Tl4OTe (P2_1/m, No. 11) by r2SCAN+rVV10 → calculated electronic band gap 0.00 eV